gas-phase reaction WOF4(NHMe2) → WOF4 + HNMe2 / a collision-limit estimate on PBE0-D3(BJ) (remark: not checked against measurements) / upper-bound log10 k(p→∞) at 200 °C, with k in s⁻¹: 6.2 / upper-bound log10 k(p→∞) at 300 °C, with k in s⁻¹: 8.3 / upper-bound log10 k(p→∞) at 400 °C, with k in s⁻¹: 9.8
NiCl$_2$(10-14) plus one NiCl$_2$ unit, reaction Ni* + Cl* + CH4(g) → Ni(CH3)* + HCl(g) at the added Ni atom (originally bonded to 4 Cl), 1.44 nm² cell / r2SCAN+rVV10 (remark: not checked against measurements; another spin state is close in energy) / reaction energy of the ligand uptake step: 1.75 eV
4H-SiC in P63mc, O on C's site next to interstitial H, 4H polytype, charge 0, spin 1/2, on the quasi-cubic site of C, about C1 symmetry, nucleus: Si with 1 H at 1.55 Å and 3 C at 1.86 to 1.90 Å, 3.29 Å from the atom with the most spin / DD-PBE0 on HSE06 geometries (remark: this charge is never the stable one) / local spin population from Voronoi analysis: 0.111 electrons
α-cristobalite SiO$_2$(101) with 4.9 Q3 silanols (single Si-OH) per nm², reaction Mo(CO)6 → Mo(CO)5* + CO (neutral ligand's displacement), 1.63 nm² cell / transition-state theory on ωB97M-V//r2SCAN+rVV10 (remark: not checked against measurements) / base-10 logarithm of the rate constant (s⁻¹) at 300 °C, with the adsorbed state as the initial state: 1.3 / base-10 logarithm of the rate constant (s⁻¹) at 400 °C, with the adsorbed state as the initial state: 3.0
amorphous Si$_3$N$_4$ with surface densities of 4.3 NH$_2$ and 4.3 NH per nm², reaction [CH3O3S]* + Hf(NMe2)4 → NMe2* + [CH3O3S]Hf(NMe2)3 (Hf(NMe2)4 = tetrakis(dimethylamido)hafnium) at a full inhibitor layer of methanesulfonic acid (bound by MeSO3H + NH2* → CH3SO3* + NH3; 3.4 per nm²), less one molecule per cell,, 1.16 nm² cell / r2SCAN+rVV10 (remark: an unconfirmed saddle; one patch of a glass that a learned potential made; the slab has a lower form) / Bader partial charge on the reacting Si atom in the transition-state structure: 3.11 e / Bader partial charge on the reacting O atom in the transition-state structure: -1.45 e / Bader partial charge on the reacting Hf atom in the transition-state structure: 2.53 e / Bader partial charge on the reacting N atom in the transition-state structure: -1.38 e
amorphous In-Ga oxide (In:Ga = 2:1), O atom (bonded to 2 In and 1 Ga; 3.33 Å from the defect) at interstitial H (charge -1; as a hydroxyl; nearest metals Ga at 2.4 Å, In at 2.7 Å, In at 2.8 Å, In at 2.8 Å and In at 3.2 Å) / r2SCAN (remark: not checked against measurements; a learned potential made the glass; it may ionize in a larger cell; metals trap two of the electrons, and in HSE06 such forms are almost never as stable as charge +1; without the cell's charged background, about 0.2 eV higher per unit of positive charge; with the core hole its sign may differ) / initial-state O 1s binding energy relative to the average for oxygen in the defect-free film: -0.21 eV / O 1s binding energy shift in the initial-state approximation, relative to the same atom without the defect: -0.09 eV
hexagonal Ba$_5$Ga$_5$Sn in P-6m2, r2SCAN structure / HSE06 / average Fermi velocity: 5.28 ×10⁵ m/s
bare NiO(100) surface, etch step *OH + *OH → *O + H2O(g) (H2O forming from OH and a neighbouring OH; once the site has reacted with 2 HCl), 1.38 nm² cell / RPBE//r2SCAN+rVV10 (remark: not checked against measurements; no Hubbard U; the initial surface may have a lower form) / activation energy E$_a$: 0.76 eV / reverse barrier from the adsorbed products: 0.08 eV
amorphous In-Ga oxide (In:Ga = 1:2), In atom (bonded to 5 O; 3.94 Å from the defect) at an O vacancy (charge 0; the missing O was bonded to 4 Ga; nearest metals Ga at 1.8 Å, Ga at 2.1 Å, Ga at 2.3 Å, Ga at 2.3 Å and Ga at 3.2 Å) / r2SCAN (remark: not checked against measurements; a learned potential made the glass; with the core hole its sign may differ) / initial-state In 1s binding energy relative to the average for indium in the defect-free film: -0.19 eV / In 1s binding energy shift in the initial-state approximation, relative to the same atom without the defect: -0.15 eV
reaction Sc(acac)3* → Sc(acac)2* + acac* on Al/Sc-terminated Al3Sc(111), acac: acetylacetonate / rev-vdW-DF2 (remark: this method puts whole depositions too far uphill) / reaction energy with each species adsorbed separately: 0.02 eV
otherwise H-terminated Si(001)-(2×1) with rebonded SB steps, reaction GeH4(g) → GeH3* + H* (dissociative adsorption) at the two atoms of the upper terrace's last dimer (bare Si and bare Si), 4.73 nm² cell / r2SCAN+rVV10 (remark: this method missed its lab check on barriers) / activation energy with respect to the adsorbed reactant: 0.24 eV / E$_{TS}$ relative to separated reactants: 0.04 eV / reverse reaction barrier: 2.42 eV / max(E$_j$ − E$_i$) over all states i and later states j of the reaction path: 0.24 eV
adsorbed HBr on Mo(110) / optB88-vdW//rev-vdW-DF2 (remark: the same calculation in rev-vdW-DF2 missed its lab check on binding energies) / Gibbs adsorption energy within the harmonic approximation at 200 °C and 10 Pa: 0.55 eV / Gibbs adsorption energy within the harmonic approximation at 300 °C and 10 Pa: 0.76 eV / Gibbs adsorption energy within the harmonic approximation at 400 °C and 10 Pa: 0.98 eV
pristine C54-TiSi$_2$(001), reaction C3H9Si* + H2O → C3H10Si + OH* at a full inhibitor layer of (dimethylamino)trimethylsilane (bound by SiMe3(NMe2) → SiC3H9* + C2H6N*; 1.3 per nm²), 1.57 nm² cell / r2SCAN+rVV10 (remark: the slab has a lower form) / d$_{TS}$(H–Si) of the bond formed in the reaction: 1.78 Å / d$_{TS}$(O–H) of the bond cleaved in the reaction: 1.27 Å / transition-state distance of the cleaved Si-Si bond: 2.87 Å / lower limit of the transition-state imaginary frequency: 1186 cm⁻¹
gas-phase ion-pair formation e⁻ + Zn(NMe2) → Zn⁺ + NMe2⁻ + e⁻ / PBE0-D3(BJ)//ωB97X-D3(BJ) (remark: not checked against measurements) / thermodynamic threshold energy at 0 K: 9.26 eV
CoSi$_2$(111) without adsorbates, its outer trilayer consisting of one Co plane between two Si planes, surface Co atom (bonded to 7 Si, and to Al of the adsorbate; 0.6 Å below the adsorbate-free surface's top heavy atom; one of 3 alike) beside reacted AlEt3 (split into C2H5Al (on Co and Si) and 2 × C2H5 (on Si)), coverage 0.91 per nm² / PBEsol ΔSCF on r2SCAN+rVV10 geometries (remark: its lab check passed, but had no case like this; its calibration, in a metal, may not carry over; other products may be lower) / Co 2p3/2 core-level binding energy (CLBE, Fermi-level reference, aligned to one measured peak): 778.28 eV
amorphous GeS2, one Ar atom / rev-vdW-DF2 on r2SCAN+rVV10 geometries (remark: not checked against measurements; a learned potential made the glass) / ΔE$_{sol}$ (free gas → lowest-energy site, negative if exothermic, median over 5 cells): -0.17 eV
clean Ru(0001), reaction Ru(EtCp)2 → C14H17Ru* + H* (by C-H scission; Ru(EtCp)2 = bis(ethylcyclopentadienyl)ruthenium) at a full inhibitor layer of CF3COOH (bound by CF3COOH → C2O2F3* + ½ H2; 6.3 per nm²), 1.57 nm² cell / r2SCAN+rVV10 (remark: not checked against measurements; from a constrained structure, not a true saddle; the inhibitors move aside, over an unknown barrier) / E$_{TS}$ relative to the separated reactants: 3.46 eV / energy barrier with respect to the adsorbed state: 4.31 eV / ΔE$_{TS}$ = E$_{TS}$(with inhibitor) − E$_{TS}$(without inhibitor), best site on each surface: 5.75 eV
anatase TiO2 with 2 Mg for Ti and 2 O vacancies in 8 formula units, lowest arrangement found, stress-free / r2SCAN+rVV10 (remark: this method missed its lab check; the rutile cell is probably only metastable; the anatase cell is probably only metastable; the anatase cell is partly reconstructed; these methods wrongly put other TiO2 phases below rutile) / total energy referenced to the rutile polymorph: -217.5 meV per formula unit
bare RuAl(110) surface, C atom (bonded to H, 2 C and Ru; C-C 1.44 to 1.46 Å, C-Ru 2.12 Å; one of 2 alike) of intact adsorbed Ru(EtCp)2, coverage 1.00 per nm² / RPBE ΔSCF on r2SCAN+rVV10 geometries (remark: not checked against measurements; partly dissociated, with a bond stretched by over 18%; at best metastable, as a reacted form is lower) / E$_B$(C 1s) + Φ(adsorbate-free surface) − E$_B$(C 1s of C bonded to H, 2 C and Ru in gaseous Ru(EtCp)2, heavy neighbors at 1.43, 1.43 and 2.18 Å): -0.96 eV
cubic cobalt monosilicide in P2$_1$3, random substitution of silicon by phosphorus, 12.0 per 100 lattice sites, or 24% of the Si sites / PBEsol / ρ: 6.93 g/cm^3 / ΔV/V$_0$ vs. the defect-free crystal with equal site count (uncertainty ≥ 0.5 percentage points): -0.4 %
Cu in Fm-3m, in biaxial tension in (110), equal strains in the plane, free along its normal / r2SCAN (remark: past the first instability in r2SCAN) / elastic strain energy per atom under a biaxial strain of 20%: 517.2 meV/atom / elastic strain energy per atom under a biaxial strain of 22%: 596.4 meV/atom / elastic strain energy per atom under a biaxial strain of 24%: 676.4 meV/atom / elastic strain energy per atom under a biaxial strain of 26%: 756.5 meV/atom
bare W(110) vs. amorphous Si$_3$N$_4$, NH$_2$ and NH densities 4.3 and 4.3 nm⁻², initial uptake of tetrakis(dimethylamido)hafnium after the inhibitor pyrrole (100 Pa; a layer with a one-molecule gap in each cell wherever it stays), precursor at 10 Pa / transition-state theory on r2SCAN+rVV10 (no better than guessing on published processes) (remark: this method missed its lab check on sticking probabilities; first steps on ideal surfaces, not a film's selectivity; one patch of a glass that a learned potential made; the slab has a lower form; this approach missed its lab check on selectivity; uptake on Si3N4 is rough; uptake on W(110) may be too low) / log10 of the ratio of the uptake rate on W(110) to that on Si$_3$N$_4$ at 150 °C: 0.8 / log10 of the ratio of the uptake rate on W(110) to that on Si$_3$N$_4$ at 250 °C: 1.6 / log10 of the ratio of the uptake rate on W(110) to that on Si$_3$N$_4$ at 350 °C: 1.3
Pca2₁ Hf$_{0.5}$Zr$_{0.5}$O$_2$ with 3.12% Mg on cation sites, compensated by vacancies on 1.56% of O sites, (111) film at 0% biaxial strain, one quasi-random Zr16Hf15MgO63 cell, uniform polarization reversal through the tetragonal structure / PBEsol (remark: not checked against measurements) / switching barrier E$_b$: 46.4 meV per formula unit / energy difference between the reversed and initial states at fixed dopant positions: 9.5 meV per formula unit / spontaneous polarisation along c, taken as half the switched charge: 50.1 μC/cm²
non-crystalline HfO$_2$ with 6.7 F atoms per square nanometre, ligand transfer F* + Hacac → acac* + HF, which hands acac to a top Hf atom (originally bonded to 5 F and 1 O), 1.19 nm² cell / r2SCAN+rVV10 (remark: one patch of a glass that a learned potential made; the product has a lower form; the surface is metastable, as it has a lower form) / d_O-Hf (new bond, product): 2.12 Å
cubic indium monophosphide in F-43m, silicon on the indium sublattice at the P-core 30° Shockley partial dislocation, Burgers vector 1/6⟨112⟩, line along ⟨110⟩, glide plane (111), core structure: glide set, with its core atoms paired along the line, one defect per 16.7 Å of line / HSE06 on r2SCAN geometries (remark: not checked against measurements; includes the potential of a charged line, which depends on the cell) / (+1/-1) transition level above the bulk valence band maximum for the defect at the dislocation core: 1.03 eV
reaction between the adsorbates Ti(N(CH$_3$)$_2$)2Cl$_2$ and AlI$_2$ that leaves Ti(N(CH$_3$)$_2$)2Cl and AlClI$_2$ bound to the aluminum-terminated (110) face of Al$_3$Ti / r2SCAN+rVV10//rev-vdW-DF2 (remark: the same calculation in rev-vdW-DF2 missed its lab check; further bonds break past the saddle) / activation energy E$_a$ (reference: reactants adsorbed separately): 0.54 eV
rutile TiO2 with 4 interstitial H and 1 Ti vacancy in 8 formula units, lowest arrangement found, stress-free, space group P1, the ideal rutile cell's axes a ≤ b, single domain at 0 K and fixed strain / LDA (remark: the same calculation in r2SCAN+rVV10 missed its lab check; undoped rutile TiO2 comes out much too soft) / lowest principal static dielectric constant: 58.3 / principal static dielectric constant ε$_2$ (ε$_1$ ≤ ε$_2$ ≤ ε$_3$): 66.4 / static dielectric constant ε$_s$ (largest principal component): 99.7
amorphous InGaZnO4, O atom (bonded to 2 Ga and 1 Zn; 2.80 Å from the defect) at an O vacancy holding one H (charge -1; as H on metal; the missing O was bonded to 1 Ga and 2 Zn; nearest metals Ga at 1.8 Å, Zn at 2.1 Å, In at 2.5 Å, Zn at 3.0 Å and Zn at 3.4 Å) / LAK on r2SCAN geometries (remark: such values missed their lab check; a learned potential made the glass; metals trap two of the electrons, and in HSE06 such forms are almost never as stable as charge +1; includes a lasting rearrangement of the glass; the sign means little, as η is near 1) / ¹⁷O NMR quadrupolar coupling parameter C_Q: 3.30 MHz
[Sc(NH$_3$)(H$_2$O)$_7$]³⁺ complex in water, square antiprismatic, singlet / ωB97M-V/SMD//B3LYP-D4 with no outer waters / Wiberg bond index (WBI) for Sc–N(ammonia): 0.37 / min. Sc–O(aqua) Wiberg bond order (WBO): 0.29 / Sc–H₂O Wiberg bond order (highest value): 0.34
isolated system of one neutral argon atom and one neutral scandium atom, lowest electronic state found, the interaction energy over the bare nuclei's repulsion / scalar-relativistic r2SCAN (remark: not checked against measurements) / Coulomb screening function at an internuclear distance of 0.2 Å: 0.271 / Coulomb screening function at an internuclear distance of 0.25 Å: 0.219 / Coulomb screening function at an internuclear distance of 0.3 Å: 0.174 / Coulomb screening function at an internuclear distance of 0.35 Å: 0.139 / Coulomb screening function at an internuclear distance of 0.4 Å: 0.113 / Coulomb screening function at an internuclear distance of 0.45 Å: 0.0935
bare NiAl(110) surface, surface Al atom (bonded to 6 Ni and 2 Al, and to F of the adsorbate; 0.3 Å above the adsorbate-free surface's top heavy atom) beside adsorbed atomic F, coverage 1.08 per nm² / r2SCAN+rVV10 / min. Al-Ni bond distance: 2.55 Å / longest Al–Ni bond length: 2.71 Å / Al–Al bond length: 2.90 Å / Al(surface)-F(adsorbate) bond distance: 1.68 Å
reaction RhCp(CO)2* → Rh(cyclo[CCHCHCHCH])(CO)2* + H* on Rh(111) precovered with 5.7 NH per nm², 1.57 nm² cell / rev-vdW-DF2 (remark: this method missed its lab check on clean surfaces' barriers) / activation energy (E$_a$) relative to the adsorbed reactant state: 1.26 eV / transition-state level on the energy profile, with the gas-phase reactant as zero: -1.19 eV / E$_{TS}$(covered) − E$_{TS}$(clean), both relative to the gas phase: 1.45 eV